First-principles data

With PBEsol, we obtain for Sr-substituted polar orthorhombic Hf₀.₅Zr₀.₅O₂ with Sr on 6.25% of cation sites and 3.12% of the O sites vacant to compensate it (stress-free cell, one SQS of composition Hf₁₅Zr₁₅Sr₂O₆₂, uniform +P to -P reversal, polar ↔ spacer layers) (remark: the same calculation in r2SCAN+rVV10 missed its lab check; real films switch at far lower fields) an intrinsic coercive field from the path's steepest slope (forward) of 5.7 MV/cm and an intrinsic coercive field from the path's steepest slope (backward) of 1.5 MV/cm.

With PBEsol, we obtain for La-doped wurtzite GaN with La on 8.33% of cation sites (+1% biaxially strained (0001) film, disorder represented by a single Ga₄₄La₄N₄₈ SQS, concerted polarization flip through the flat-layered hexagonal structure) (remark: the same calculation in r2SCAN+rVV10 missed its lab check; real films switch at far lower fields) an intrinsic coercive field from the path's steepest slope (forward) of 36.7 MV/cm and an intrinsic coercive field from the path's steepest slope (backward) of 36.2 MV/cm.

Calculations on Sc-substituted polar orthorhombic ZrO₂ with Sc on 6.25% of cation sites and 1.56% of the O sites vacant to compensate it ((111) epitaxial film, biaxial strain of +1%, alloy modelled by one Zr₃₀Sc₂O₆₃ SQS, spatially uniform switching via a tetragonal structure) with PBEsol (remark: the same calculation in r2SCAN+rVV10 missed its lab check; real films switch at far lower fields) yield an intrinsic coercive field from the path's steepest slope (forward) of 7.6 MV/cm and an intrinsic coercive field from the path's steepest slope (backward) of 7.3 MV/cm.

With LDA, we obtain for Ca-substituted polar orthorhombic HfO₂ with Ca on 3.12% of cation sites and 1.56% of the O sites vacant to compensate it (Hf₃₁CaO₆₃ SQS (one configuration), (111) film strained biaxially by +2%, collective polarization reversal, anions crossing the cation planes, Pbcm-mediated) (remark: the same calculation in r2SCAN+rVV10 missed its lab check; real films switch at far lower fields) an intrinsic coercive field from the path's steepest slope (forward) of 21.3 MV/cm and an intrinsic coercive field from the path's steepest slope (backward) of 19.2 MV/cm.